First-principles data

r2SCAN+rVV10 run on Sr₈As₃P₂ (Cmmm) finished: saturation magnetization = 0.025 T, spin polarization at the Fermi level = 47 %
r2SCAN+U run on Ni(VO)₂(PO₄)₂·4H₂O (I4/m) finished: saturation magnetization = 0.18 T
r2SCAN+U run on MgMnSnF₆ (P312) finished: saturation magnetization = 0.45 T
r2SCAN+U+rVV10 run on CsMgTiI6 (C2) finished: saturation magnetization = 0.029 T
r2SCAN+rVV10 run on CuPuCl₆ (C2/m) finished: saturation magnetization = 0.17 T
r²SCAN run on MnTi₄Se₈ (C2/m) finished: saturation magnetization = 0.13 T, spin polarization at the Fermi level = -73 %
r2SCAN+U+rVV10 run on Ag6NiCl12 (R-3) finished: saturation magnetization = 0.047 T, spin polarization at the Fermi level = 34 %
r²SCAN run on Ba₆NiAg (P3̄1c) finished: saturation magnetization = 0.001 T, spin polarization at the Fermi level = -3 %
r2SCAN+U run on LiPuF₆ (R3̄) finished: saturation magnetization = 0.32 T
r²SCAN run on Fe₅Ni₂Pt (I4/mmm) finished: saturation magnetization = 1.97 T, spin polarization at the Fermi level = -54 %
r²SCAN run on V₇Al (Cmmm) finished: saturation magnetization = 0.089 T, spin polarization at the Fermi level = -11 %
r2SCAN+rVV10 run on Ca₄Y₃ScTe₈ (R3̄m) finished: saturation magnetization = 0.005 T, spin polarization at the Fermi level = 2 %
r²SCAN run on Li3Pu2HfSe6 (C2/m) finished: saturation magnetization = 0.46 T, spin polarization at the Fermi level = 100 %
r2SCAN+rVV10 run on Cs₃CuBr₅ (Ibam) finished: saturation magnetization = 0.034 T
r²SCAN run on LaMnPdSi₂ (I4̄m2) finished: saturation magnetization = 0.51 T, spin polarization at the Fermi level = 21 %
r2SCAN+rVV10 run on Tl₃Ce₃InS₈ (R3̄m) finished: saturation magnetization = 0.018 T, spin polarization at the Fermi level = 32 %
r²SCAN run on LiCe3Pa3S8 (R-3m) finished: saturation magnetization = 0.22 T, spin polarization at the Fermi level = -5 %
r²SCAN run on Na₃NbF₇ (Cm) finished: saturation magnetization = 0.079 T
r²SCAN run on La5Ti2O12 (C2/m) finished: saturation magnetization = 0.040 T, spin polarization at the Fermi level = -92 %
r²SCAN run on Tl₃Cu₂CdF₉ (P3̄m1) finished: saturation magnetization = 0.11 T, spin polarization at the Fermi level = -100 %
r2SCAN+U run on Cs₃VF₆ (R3̄m) finished: saturation magnetization = 0.11 T
r²SCAN run on SrCa (Pmma) finished: saturation magnetization = 0.001 T, spin polarization at the Fermi level = 22 %
r2SCAN+rVV10 run on Ba₆PdSb₂N (P2₁/c) finished: saturation magnetization = 0.031 T, spin polarization at the Fermi level = 60 %
r²SCAN run on BaSrMnCu₂As₂O₂ (I4mm) finished: saturation magnetization = 0.29 T, spin polarization at the Fermi level = 29 %